crystal  symmetry  method  energy of formation [eV per atom]
TaRh  Pmma  r²SCAN  -0.47